FeZrO4 in P1 | r²SCAN+U | V/N: 12.0 A^3/atom
orthorhombic Co2 Cu1 H1 K2 S4 in Aem2 | r2SCAN | V/N: 19.3 A^3/atom
TaVRu2 in Fm-3m | r2SCAN | V/N: 14.8 A^3/atom
monoclinic Fe2 O9 W2 in P21/m | r2SCAN | V/N: 13.9 A^3/atom
orthorhombic Sc1 Si1 in Pmmn | r2SCAN | V/N: 18.9 A^3/atom
monoclinic Mn2 O5 P1 in P21/c | r²SCAN+U | V/N: 11.5 A^3/atom
rhombohedral Fe4 Mo5 Na9 O28 P1 in R3m | r²SCAN+U | V/N: 13.0 A^3/atom
orthorhombic Mn1 O6 Sr1 W1 in Pna21 | r²SCAN+U | V/N: 12.0 A^3/atom
monoclinic ordered Sn0.5Ge0.25Si0.25 in C2/c | r2SCAN | V/N: 28.6 A^3/atom
orthorhombic Cu2 O3 in Fdd2 | r²SCAN+rVV10 | V/N: 9.6 A^3/atom
hexagonal Mn3 Si1 Ti2 in P63/mmc | r2SCAN | V/N: 13.5 A^3/atom
trigonal Mg1 Nb2 Ti1 in P-3m1 | r2SCAN | V/N: 18.8 A^3/atom